Simulation summary

the reaction CH3CH2I* → C2H5* + I* on Ir(111) precovered with 1.9 (EtCp) per nm², 1.61 nm² cell | RPBE//rev-vdW-DF2 (remark: any barrier to entering the layer is left out; further bonds break past the saddle) | energy of the transition state relative to the gas-phase reactant 0.49 eV
a-GaZnO (Ga:Zn = 5:1), O atom (bonded to 2 Ga and 1 Zn; 3.45 Å from the defect) at interstitial H (charge +1; as a hydroxyl; nearest metals Ga at 2.4 Å, Ga at 2.4 Å, Ga at 2.5 Å, Ga at 2.9 Å and Zn at 3.1 Å) | HSE06 on r2SCAN geometries (remark: such values missed their lab check; a learned potential made the glass) | quadrupole coupling C_Q of ¹⁷O 5.46 MHz
reaction Ni(acac)2* → Ni(acac)* + acac* on Al/Ni-terminated NiAl(110) precovered with 1.8 CH3CH(CH2)CH3 per nm², 1.64 nm² cell, acac: acetylacetonate | optB88-vdW//rev-vdW-DF2 (remark: the same calculation in rev-vdW-DF2 missed its lab check on clean surfaces' barriers; the barrier may be far too high, as the top wasn't joined to the reactant; no saddle, as the path falls straight to the products) | energy of the proposed path's top above the adsorbed reactant 0.46 eV | energy of the proposed path's top relative to the gas-phase reactant -1.93 eV
O vacancy near the SiO$_2$ interface on the polar faces of 4H-SiC (model 4), 5.1 Å into the amorphous SiO2 from interface 1, the Si face, (0001), of 4H-SiC against SiO2, total charge 0, reaction: Si-Si + a free H atom → Si• + H-Si, or a bridge of H | RPBE + transition-state theory with a kT/h prefactor (remark: one path at one site in one model; may include a change elsewhere in the stack; not checked against measurements) | log10 of the zero-point-corrected reverse rate per second (at 125 °C) -13.1 | log10 of the zero-point-corrected reverse rate per second (at 400 °C) -2.2
amorphous mixed oxide of indium, gallium and zinc in the atomic proportions 1:4:1, O atom (bonded to 3 Ga; 3.34 Å from the defect) at an O vacancy holding one H (charge +1; as H on metal; the missing O was bonded to 1 In, 1 Ga and 1 Zn; nearest metals Ga at 1.9 Å, In at 2.2 Å, Zn at 2.2 Å, Ga at 3.4 Å and Ga at 3.6 Å) | LAK on r2SCAN geometries (remark: such values missed their lab check; a learned potential made the glass) | quadrupole coupling C_Q of ¹⁷O 4.07 MHz
amorphous mixed oxide of indium, gallium and zinc in the atomic proportions 1:3:6, Zn atom (with a share of the trapped electrons; neighbours O at 1.92, 2.01 and 2.16 Å; nearest metal Zn at 2.43 Å; 1.52 Å from the defect) at an O vacancy (charge 0; the missing O was bonded to 1 Ga and 3 Zn; nearest metals Zn at 1.5 Å, Ga at 2.2 Å, Zn at 2.4 Å, Zn at 2.6 Å and Ga at 3.1 Å) | r2SCAN (remark: a learned potential made the glass; it may ionize in a larger cell) | gain of s electrons in the atom's sphere (relative to the same atom without the defect) 0.10
hydroxylated monoclinic HfO2(-111), with 2.3 terminal OH and 2.3 bridging OH per nm², N atom (in C4H13N2OSn; bonded to 2 C and Sn) of the adsorbed product of the step O-Sn(NMe2)3* + H2O → O-Sn(NMe2)2(OH)* + HNMe2 (earlier: Sn(NMe2)4 binds at O-H and loses NMe2 as HNMe2), coverage 0.76 per nm² | r2SCAN+rVV10 (remark: the product may have lower forms) | bond length N-C 1.45 Å | bond length N-Sn 2.04 Å | height above the adsorbate-free surface's top heavy atom 2.8 Å
the aqueous cleavage of the Si-O bond of Si(OSiH3)2F-OSiH3 (a cluster model of SiO2) by water (helped by F⁻), 3 further explicit waters, etchant at 1 mol/L, associative path | LC-ωPBE-D3(BJ)/SMD//B3LYP-D4 (remark: this method missed its lab check; in ωB97M-V/SMD it lies below a neighboring minimum, so is no barrier from that side) | Gibbs energy of the third transition state relative to the separated reactants (2 H transfers, 25 °C) 48.8 kJ/mol
amorphous Si3N4 with 4.3 NH2 and 4.3 NH per nm², etch step (*N)3Si(NH2) + HF(g) + HF(g) → (*N)3SiF + HF(g) + NH3(g) (HF replacing NH2, with a second HF as the proton's relay), one Si at the site coordinated before the step to N at 1.73, 1.73, 1.79 and 1.79 Å, 1.16 nm² simulation cell | ωB97M-V//r2SCAN+rVV10 (remark: not checked against measurements; a proton is already shared or passed in the adsorbed state; one patch of a glass that a learned potential made; one site of one small amorphous model; the surface is metastable, as it has a lower form) | co-adsorption energy of both molecules before reaction (negative if bound) -1.63 eV
bulk Fe (Im-3m), etch reaction Fe(s) + 2 HCl(g) + 2 N2H4(g) → FeCl2(N2H4)2(g) + H2(g) | RPBE//r2SCAN+rVV10 (remark: only r2SCAN+rVV10 has a lab check's verdict) | overall reaction energy per atom removed -1.11 eV
bare C54-TiSi2(001), C atom (bonded to O and Co; one of 2 alike) of intact adsorbed dicobalt hexacarbonyl tert-butylacetylene, coverage 0.64 per nm² | r2SCAN on r2SCAN+rVV10 geometries (remark: the thin slab distorts; the surface is metastable, as it has a lower form; partly dissociated, with a bond stretched by over 18%) | Bader charge of C (ground state) 1.04 e | Bader charge of C (with the core hole, counting its charge) 0.38 e | adsorbate's gain of Bader electrons with the core hole (which overstates the charge transfer) 0.97 | range of the initial-state C 1s shifts over the like atoms (highest less lowest) 0.09 eV
α-cristobalite SiO2(101) with 4.9 single silanols per nm², reaction O-Zr(NEtMe)3* + H2O + H2O → O-Zr(NEtMe)2(OH)* + HNEtMe + H2O (co-reactant's ligand exchange; following O-H* + Zr(NEtMe)4 → O-Zr(NEtMe)3* + HNEtMe; the grafted Zr is bonded to one O and one OH of the surface), 1.63 nm² cell | RPBE//r2SCAN+rVV10 (remark: not checked against measurements; other bonds change too) | reaction energy (from the separated reactants to the separated products) -2.13 eV | reaction energy (from the separated reactants to the adsorbed products, before desorption) -1.34 eV | desorption energy of both gaseous products -0.80 eV
single Mg adatom on F-terminated Si(111) (one F per surface Si atom) | transition-state theory on r2SCAN+rVV10 (remark: this method missed its lab check on barriers; an idealized termination) | rate per path of hopping in the easiest direction (25 °C) 6.9e+08 s⁻¹ | rate per path of hopping in the easiest direction (100 °C) 4e+09 s⁻¹ | rate per path of hopping in the easiest direction (250 °C) 3e+10 s⁻¹ | rate per path of hopping in the easiest direction (400 °C) 9.2e+10 s⁻¹
amorphous mixed oxide of indium, gallium and zinc in the atomic proportions 3:2:1, O atom (bonded to 2 In and 1 Ga; 3.58 Å from the defect) at an O vacancy (charge 0; the missing O was bonded to 1 In and 2 Ga; nearest metals Ga at 1.5 Å, Ga at 1.7 Å, In at 2.7 Å, Ga at 3.3 Å and Zn at 3.6 Å) | r2SCAN (remark: such values missed their lab check; a learned potential made the glass) | quadrupole coupling C_Q of ¹⁷O 4.28 MHz | field-gradient asymmetry η 0.36
fcc Cu Σ5(210)[001] STGB (Se on a host site at the boundary), boundary decorated with one Se atom per 0.14 nm², elongated along its normal at 0 K with the cross-section held fixed, bicrystal cell of 30 sites, smallest width 3.6 Å, interboundary distance 12 Å | PBEsol (remark: not checked against measurements; a rearranged structure's, as it gave way in part first, so it may depend much on the loading steps; less sure, as a step didn't converge; usually a few % past an instability) | ideal tensile strength (the highest normal stress) 9.8 GPa
α-quartz GeO$_2$, F$_\text{O}$–F$_\text{O}$ pair, charge +1, spin 1/2, about C1 symmetry, nucleus: Ge with 4 O at 1.73 to 1.74 Å, 3.39 Å from the atom with the most spin | HSE06 (remark: this charge is never the stable one; the isotropic part lacks core polarization) | isotropic ⁷³Ge hyperfine coupling a -30.5 MHz | axial ⁷³Ge hyperfine coupling b (A∥ = a + 2b) -1.63 MHz
added Ir atom in a-Sc$_2$O$_3$, mean of per-cell minimum-energy sites | r2SCAN+rVV10 on r2SCAN geometries (remark: not checked against measurements; a learned potential made the glass) | transition level above valence band (+3/+2) 1.74 eV | transition level above valence band (+2/+1) 1.82 eV | transition level above valence band (+1/-1) 2.74 eV
gaseous Pd(OH), name: hydroxopalladium | G0W0@ωB97X-D3(BJ)//ωB97X-D3(BJ) (remark: not checked against measurements) | binding energy of occupied level 1 (counted from the highest, with levels of like energy grouped) 8.9 eV | binding energy of occupied level 2 (counted from the highest, with levels of like energy grouped) 9.1 eV | binding energy of occupied level 3 (counted from the highest, with levels of like energy grouped) 9.1 eV | binding energy of occupied level 4 (counted from the highest, with levels of like energy grouped) 9.8 eV | binding energy of occupied level 5 (counted from the highest, with levels of like energy grouped) 10.4 eV | binding energy of occupied level 6 (counted from the highest, with levels of like energy grouped) 11.0 eV
rhombohedral GaInZnO$_4$ (No. 160), Co$_\text{In}$, Δμ$_i$ = 0 for all elements, relative to the elemental phases | HSE06 (remark: a hybrid suits this metal reservoir poorly; not checked against measurements) | formation energy with Fermi level in mid gap 1.44 eV | most stable charge with Fermi level in mid gap 0.00 e | formation energy with Fermi level at valence band top (charge +1) 0.80 eV | formation energy with Fermi level at valence band top (charge 0) 1.44 eV | formation energy with Fermi level at valence band top (charge -1) 3.49 eV
gaseous TaHF4, name: tetrafluorohydridotantalum | binary-encounter-Bethe (BEB) theory on G0W0 levels//ωB97X-D3(BJ) (remark: not checked against measurements) | peak total electron-impact ionization cross section 8.83 Å² | electron energy at the peak of the ionization cross section 110 eV
hexagonal WC (No. 187), WC-type phase, under pure shear stress on (11$\bar{2}$2) along [$\bar{1}$$\bar{1}$23] | r2SCAN | stiffness of the softest long-wavelength acoustic wave (at 24.5% shear strain) 85.9 GPa
cubic AlMo$_3$ (No. 223), bismuth diffusion via vacancies, Mo-site substitutional–vacancy pair, vacancy also on the Mo site | PBEsol on r2SCAN geometries (remark: not checked against measurements) | solute-vacancy binding energy (positive if they attract) 2.31 eV
excess bromine atom in a-TaN, in one cell, at the highest saddle of the easiest endless path, with nearby atoms Ta 2.44, Ta 2.52, Ta 2.57, N 2.63, N 2.63, N 2.67, N 2.73, N 2.74, Ta 2.93, Ta 3.04 Å away, without zero-point energy | r2SCAN (remark: not checked against measurements; for H in metallic glasses such barriers are mostly above the measured ones; a learned potential made the glass) | activation energy of permeation (per atom, from Br2 gas) 5.09 eV
silicon adatom on the molybdenum/silicon-terminated (110) face of MoSi$_2$ (C11b), ideal bulk-truncated surface | PBEsol + transition-state theory with r2SCAN vibrations (remark: the same calculation in r2SCAN missed its lab check on pure metals' adatoms; this ideal face wouldn't be stable in equilibrium) | log10 of the defect's own diffusion coefficient in cm²/s at 300 °C (along [-110]) -8.1